Computed values

Hf$_{2}$ZnSb$_{3}$ (space group P$\bar{4}$m2) was studied in r²SCAN, where its volume equals 22.1 Å³/atom. La$_{2}$Pt$_{4}$Sn$_{3}$Ge (space group P$\bar{4}$m2) was studied in r²SCAN, where its plasma frequency equals 4.38 eV, its Fermi velocity v$_{F}$ (rms) equals 5.55 ×10⁵ m/s, its figure of merit ρ$_{0λ}$ equals 15.1 ×10⁻¹⁶ Ω m², its lowest free-carrier plasma energy equals 2.33 eV, its ħω_p (max) equals 5.10 eV and its ρ × λ (best axis) equals 11.4 ×10⁻¹⁶ Ω m². Mn3O2F4 (space group Pmn21) was studied in r²SCAN+U, where its main component V$_{zz}$ of the EFG tensor at O equals -10.3 ×10²¹ V/m², its EFG asymmetry parameter η at the O site equals 0.34, its unsigned quadrupole coupling constant (QCC) of O equals 6.39 MHz and its highest pure quadrupole resonance frequency of oxygen equals 1.87 MHz. Within r²SCAN, Y$_{2}$MgSn$_{2}$ (space group Immm) is found to have a plasma frequency of 3.71 eV, a Fermi velocity v$_{F}$ (rms) of 5.22 ×10⁵ m/s, a figure of merit ρ$_{0λ}$ of 21.2 ×10⁻¹⁶ Ω m², a lowest free-carrier plasma energy of 2.38 eV, a ħω_p (max) of 5.26 eV and a ρ × λ (best axis) of 12.7 ×10⁻¹⁶ Ω m². Within r²SCAN+rVV10, Ca$_{3}$SbTe (space group Cmce) is found to have an effective hole mass parallel to b of 0.66 m₀, a hole effective mass along [100] of 0.91 m₀ and a m$_{h}$* along c of 1.2 m₀. Within r²SCAN+U, CuZnIrO$_{4}$ (space group Imma) is found to have an unsigned quadrupole coupling constant (QCC) of Zn of 3.81 MHz and a highest pure quadrupole resonance frequency of zinc of 1.13 MHz. Ga$_{3}$Bi (space group Pm$\bar{3}$m) was studied in r²SCAN, where its average Bader charge of Ga equals 0.03 e and its average Bader charge of Bi equals -0.08 e. Ca$_{3}$SnCl$_{2}$ (space group Immm) was studied in r²SCAN+rVV10, where its bandgap calculated with spin–orbit coupling (SOC) equals 0.00 eV. Within r²SCAN, Tb$_{5}$Au$_{2}$Sb (space group I4/mcm) is found to have an average Bader volume of Tb of 20.7 Å3, an average Bader volume of Au of 33.2 Å3 and an average Bader volume of Sb of 41.3 Å3. Within r²SCAN shifted to the HSE06 gap, KScF$_{4}$ (space group C2/m) is found to have a RI (long-wavelength limit) of 1.41, an electronic dielectric constant of 2.00, a refractive index n (λ = 589 nm) of 1.42, a long-wavelength Δn of 0.027, a birefringence Δn at 589 nm of 0.028 and an Abbe number V$_{d}$ of 86. Within r²SCAN, La$_{2}$Cu$_{5}$Ge$_{3}$ (space group Ibam) is found to have an average Bader charge of La of 1.56 e, an average Bader charge of Cu of -0.27 e and an average Bader charge of Ge of -0.58 e. Within HSE06, Ca5O4(OH)2 (space group P-3m1) is found to have a computed bandgap of 5.64 eV. CaCu$_{8}$As$_{4}$ (space group I4/m) was studied in r²SCAN, where its unscreened Drude plasma energy equals 3.40 eV, its smallest principal Drude plasma energy ħω_p equals 2.57 eV, its lowest bulk plasmon energy equals 16.33 eV, its opaque-surface solar absorptance α$_{sol}$ equals 51 %, its visible transmittance T$_{vis}$ at a film thickness of 10 nm equals 27 % and its width of the hyperbolic region equals 0.00 eV. Sm$_{2}$AlGe$_{3}$ (space group Pnma) was studied in r²SCAN, where its main component V$_{zz}$ of the EFG tensor at Al equals 0.90 ×10²¹ V/m², its EFG asymmetry parameter η at the Al site equals 0.15, its unsigned quadrupole coupling constant (QCC) of Al equals 3.18 MHz and its highest pure quadrupole resonance frequency of aluminum equals 0.950 MHz. Within r²SCAN, MnPt$_{4}$Cu$_{4}$ (space group I4/mmm) is found to have a reflectivity for light of wavelength 450 nm of 56 %, a reflectivity for light of wavelength 550 nm of 61 %, a reflectivity for light of wavelength 633 nm of 63 % and a reflectivity for light of wavelength 650 nm of 64 %. Within r²SCAN, ZrTiCSb (space group P$\bar{6}$m2) is found to have a minimum Ti–C interatomic distance of 2.20 Å, a minimum Zr–C interatomic distance of 2.31 Å, a minimum Ti–Sb interatomic distance of 2.88 Å and a minimum Zr–Sb interatomic distance of 3.03 Å.